Simulation summary

gaseous PMe2(NCO), name: (isocyanato)dimethylphosphine / r2SCAN-D4//ωB97X-D3(BJ) (remark: not checked against measurements; the ion is at best metastable) / VDE of the anion (dissociated into weakly bound fragments) 3.39 eV
bilayer of a-Al2O3 on top of a-In3GaZn2O8, O atom (bonded to 1 H at 0.98 Å, 1 Al at 2.01 Å and 1 In at 2.12 Å; bonded to the added H; 0.7 Å into the amorphous In3GaZn2O8 from the interface) at an O vacancy with added 2 H (charge +2; 2.0 Å into the amorphous In3GaZn2O8 from the interface) in a stack / r2SCAN ΔSCF on HSE06 geometries (remark: atoms' shifts narrowly missed their lab check; one small model of the interface; includes a wider rearrangement of the stack; the passivant doesn't stay bonded at the defect) / O 1s chemical shift relative to the same atom in the absence of the defect 1.90 eV
Al2O3 (amorphous) contacted on both sides by TiN(001), Al atom (bonded to 4 O at 1.74 to 1.78 Å; 4.9 Å into the amorphous Al2O3 from the electrode's outer plane) in a stack / PBEsol ΔSCF on r2SCAN geometries (remark: atoms' shifts narrowly missed their lab check; one small model of the interface; the stack has a lower, rebuilt form; the oxide's binding energies are probably too high) / Al 2p BE (vs. EF, calibrated to one measured line) 75.47 eV
aqueous cleavage of the In-O bond of In(OH)2(H2O)-OZn(OH)(H2O)2 (a cluster model of an oxide of In, Ga, Zn or Sn, such as IGZO or ITO) by HF, with 3 extra explicit water molecules and 1 M etchant, route where the new group first attaches to the metal / PBE0-D3(BJ)/SMD//B3LYP-D4 (remark: this method missed its lab check; includes the metal's uptake of water; the metal may hold too few waters; forms with a further bridge, which can be much lower, were left out) / relative free energy of the product complex (PC) at 25 °C, with the sum of the isolated reactants set to zero -18.5 kJ/mol
elementary step CH3CH(CH2)CH3* → CH3C(CH2)CH3* + H* at the Al/Co-terminated (110) surface of CoAl / harmonic transition-state theory on optB88-vdW//rev-vdW-DF2 (remark: the same calculation in rev-vdW-DF2 missed its lab check on barriers) / log₁₀ of the forward rate constant kf (s⁻¹) at 200 °C 10.3 / log₁₀ of the forward rate constant kf (s⁻¹) at 300 °C 10.6 / log₁₀ of the forward rate constant kf (s⁻¹) at 400 °C 10.8 / base-10 logarithm of the per-site reverse rate constant in s⁻¹ at 300 °C and unit coverages 5.7
(101) facet of anatase TiO2, fluorinated with 10.3 F per nm², reaction Ti* + 4 F* + 2 SiCl4(g) → Ti vacancy + TiF2Cl2(g) + 2 SiFCl3(g) at a top Ti atom (originally bonded to 4 O and 2 F), surface area of 1.16 nm² per cell / ωB97M-V//r2SCAN+rVV10 (remark: r2SCAN+rVV10 missed its lab check on which materials etch) / overall reaction energy, normalized per atom removed 3.04 eV
cassiterite (tin(IV) oxide), silicon-for-tin substitution, defect charge +1, electron spin 1/2, point symmetry close to C_2v / DD-PBE0 on HSE06 geometries / total spin population on the O atoms 1.02 electrons / total spin population on the Si atoms -0.01 electrons / total spin population on the Sn atoms -0.02 electrons
InGaZnO4 (R3m) containing 1.4×10²¹ cm⁻³ of Si_Zn defects (11.1% of Zn sites), Ga/Zn layer-ordered crystal, periodic neutral dopants, pristine r2SCAN cell, no SOC / HSE06 on r2SCAN geometries (remark: this method missed its lab check) / absorption-edge blueshift of the pristine host in the rigid-band approximation (RBA) at equivalent electron doping 1.902 eV / rigid-band electron optical effective mass of the undoped host at equal carrier density 0.619 m0 / bare plasma energy for the same number of electrons in the rigid bands of the undoped host 2.46 eV
amorphous InGaZnO4 (cooled at 3 K/ps), O atom (bonded to 2 Ga and 1 Zn at 1.83 to 1.93 Å), defect-free, quenched sample 7 / LAK on r2SCAN geometries (remark: such values missed their lab check; a learned potential made the glass) / NQCC C_Q for ¹⁷O 5.54 MHz
gas-phase dissociative ionization e⁻ + InMe2(O2CH) → InMe2⁺ + O2CH + 2 e⁻ / CCSD(T)//ωB97X-D3(BJ) (remark: not checked against measurements) / Eth (thermochemical, 0 K) 10.71 eV
bare (111) face of copper, reaction [C2H3O2]* + MoO2Cl2 → Cl* + [C2H3O2]MoO2Cl* at a full inhibitor layer of acetic acid (bound by AcOH → C2H3O2* + ½ H2; 6.7 per nm²), cell footprint 1.48 nm², gas pressure set to 10 Pa / transition-state theory on optB88-vdW//r2SCAN+rVV10 (remark: not checked against measurements; from a constrained structure, not a true saddle; the product can fall back, so it assumes a further step that takes 1 s; the top may be a constrained point on the way into the layer; with estimated vibrations) / log10(net TOF / s⁻¹) at 250 °C, without competing reactions -8.7 / log10(net TOF / s⁻¹) at 400 °C, without competing reactions -9.6 / log10(net TOF / s⁻¹) at 550 °C, without competing reactions -10.1
WO(OH)(ads) → WO(ads) + OH(ads) on W(110) / harmonic transition-state theory on r2SCAN+rVV10//rev-vdW-DF2 (remark: the same calculation in rev-vdW-DF2 missed its lab check on barriers) / log₁₀ of the forward rate constant kf (s⁻¹) at 200 °C 0.2 / log₁₀ of the forward rate constant kf (s⁻¹) at 300 °C 2.4 / log₁₀ of the forward rate constant kf (s⁻¹) at 400 °C 3.9 / base-10 logarithm of the per-site reverse rate constant in s⁻¹ at 300 °C and unit coverages 9.1